C1 Ge3 (space group Cm), In$_{Ge}$ (site 1 of 12), 1 in every 36 substituted by DFT (r2SCAN) => substitution energy -1.07 eV
Sb2 Se2 Te1 (space group R3m), P$_{Te}$, 1 in every 7 substituted by r2SCAN+D3(BJ) => substitution energy 0.99 eV
C5 N1 Ti6 (space group C2/m), S$_{C}$ (site 1 of 3), 1 in every 15 substituted by DFT (LDA) => substitution energy -0.30 eV
Ba3 Hf1 O9 Ti2 (space group Pmm2), Pb$_{Ba}$ (site 1 of 2), 1 in every 6 substituted by DFT-PBE (remark: doubtful) => substitution energy 4.03 eV
Al1 Li2 Pd1 (space group F-43m), Hg$_{Al}$, 1 in every 8 substituted by SCAN (remark: doubtful: it includes the strain energy of another functional's geometry) => substitution energy 0.42 eV
Ge1 Si7 (space group Pm), Bi$_{Ge}$, 1 in every 4 substituted by DFT-PBE => substitution energy 1.54 eV
As1 Nb4 P3 (space group Pmm2), Si$_{As}$, 1 in every 4 substituted by WC (remark: doubtful: it includes the strain energy of another functional's geometry) => substitution energy 0.80 eV
TaV$_2$ Laves phase (space group Fd-3m), Ti$_{Ta}$, 1 in every 8 substituted by DFT-PBEsol => substitution energy 0.62 eV
N5 Nb2 Ti3 (space group C2/m), O$_{N}$ (site 3 of 3), 1 in every 15 substituted by vdW-DF-cx (remark: doubtful: it includes the strain energy of another functional's geometry) => substitution energy -1.24 eV
In2 S4 Zn1 (space group P6$_3$mc), Ga$_{Zn}$, 1 in every 6 substituted by PBE+D3(BJ) => substitution energy -0.04 eV
Cd1 Hg1 S1 Te1 (space group R3m), Se$_{Te}$, 1 in every 7 substituted by rev-vdW-DF2 (remark: doubtful: it includes the strain energy of another functional's geometry) => substitution energy -0.46 eV
Mo1 S2, Fe$_{Mo}$ in a sheet, 1 in every 12 substituted by DFT-PBEsol => substitution energy 3.17 eV
FeSi-type AuBe, Ag$_{Au}$, 1 in every 16 substituted by MACE-MPA-0 (machine-learned potential) => substitution energy 0.50 eV
Mo6InAs (space group Pm-3), Hg substituting for In, 1 in 4 by r2SCAN+SOC => substitution energy 0.61 eV
Nb1 Ti5 (space group P6/mmm), Sc$_{Ti}$ (14-fold site), 1 in every 30 substituted by DFT-PBE => substitution energy 0.20 eV
Ge1 Mg4 O8 Si1 (space group Ima2), Ag$_{Mg}$ (site 1 of 4), 1 in every 8 substituted by DFT (LDA) (remark: doubtful: it includes the strain energy of another functional's geometry) => substitution energy 6.53 eV